beta-Ga2O3 (C2/m), N on O's site next to a vacancy of O, on the O site with 4 Ga neighbours at a mean 2.01 Å and the O site with 3 Ga neighbours at a mean 1.87 Å, net spin 1 μB at charge 0 and 0 μB at charge -1, in a metastable form at charge 0 by HISS (remark: one charge is never the lowest (negative U); such barriers missed their lab check, and real ones can be far lower) → classical electron capture barrier at charge 0 from the configuration coordinate diagram 0.12 eV, electron capture barrier from Marcus theory (initial charge state 0) 0.14 eV
SnF4(001), reaction Sn* + 4 F* + 3 Zn(C2H5)2(g) → Sn vacancy + SnF(C2H5)3(g) + 3 ZnF(C2H5)(g) at a top Sn atom (originally bonded to 6 F), 1.65 nm² cell by rev-vdW-DF2//r2SCAN+rVV10 (remark: r2SCAN+rVV10 missed its lab check on which materials etch) → total reaction energy per atom removed 1.44 eV
a-InGaZnO (In:Ga:Zn = 1:3:6), O atom (neighbours Ga at 1.80 Å (which has 4 O), Zn at 1.91 Å (4 O), Zn at 1.92 Å (4 O)), no defects, quench #6, broadening = 1 eV, energy calibrated to expt. ZnO peak by LAK with a full core hole on r2SCAN geometries (remark: such values missed their lab check; a learned potential made the glass) → O K-edge absorption onset at a cross section of 0.25 Mb 532.28 eV, centroid energy of the O K-edge absorption spectrum between 528 and 548 eV 538.68 eV, E_peak (O K-edge XAS, peak 1 of 4) 534.0 eV, hν at the 2nd of 4 O K-edge absorption maxima 536.3 eV, O K-edge absorption peak energy (3rd of 4 peaks) 540.0 eV, location of the 4th of 4 maxima in the O K-edge absorption cross-section 547.1 eV
AlSb (F-43m), Au on Al's site at the Sb core of the 90° Shockley partial, Burgers vector 1/6⟨112⟩, line along ⟨110⟩, glide plane (111), core structure: glide set, with the double-period reconstruction, one defect per 17.5 Å of line by r²SCAN → shortest interatomic distance to Au at the core in charge state -2 2.67 Å, Loewdin partial charge of the gold atom at the dislocation core, for overall defect charge -2 0.50 e, distance from the dislocation core center to the most stable site, q = -2 1.4 Å, percentage excess in Voronoi volume, in the pristine core, at its preferred site in charge state -2 2.0 %
bare tetragonal SrTiO3(001), SrO-ended, ordered monolayer of the phosphonic acid C8H19O3P (R-PO(OH)2 → RPO3H* + H*, R = octyl, H* on a surface anion), packing density 3.3 molecules/nm², 1 per supercell by rev-vdW-DF2 (remark: this kind of calculation missed its lab check; such tilts were far too large) → tail tilt angle θ from the surface normal 56 deg
gas-phase dissociative electron attachment e⁻ + La(NH2)(NMe2)2 → La(NMe2)2 + NH2⁻ by B2GP-PLYP-D3(BJ)//ωB97X-D3(BJ) (remark: not checked against measurements) → thermochemical onset at 0 K 3.28 eV
cobalt monosilicide (CoSi) (P2_13), freestanding 1.1-nm-thick (100)-oriented thin film, 20 at. layers, each face Co/Si-term. and cut 0.87 Å above next Co/Si layer, ordered N(ads) on top face, 5.2 at./nm², T = 300 K, I ∥ higher-conductance in-plane <100> by r²SCAN (remark: not checked against measurements; magnetic here, unlike the bulk, perhaps spuriously; functionals differ widely on its moments; the adsorbed layer is unstable against desorbing as molecules) → Sharvin conductance per unit width with E_F shifted by -0.2 eV 3.26 G₀/nm, Sharvin conductance per unit width with E_F shifted by -0.1 eV 2.57 G₀/nm, Sharvin conductance per unit width with E_F shifted by +0.1 eV 3.40 G₀/nm, Sharvin conductance per unit width with E_F shifted by +0.2 eV 3.11 G₀/nm
SiH4 adsorbed on Ir(111) precovered with 1.9 hfac per nm², 1.61 nm² cell, hfac: hexafluoroacetylacetonate by rev-vdW-DF2 (remark: it may split as it lands) → q_ads (Bader) 0.03 e, work function change upon adsorption, ΔΦ 0.02 eV, highest harmonic vibrational frequency of the adsorbate 2184 1/cm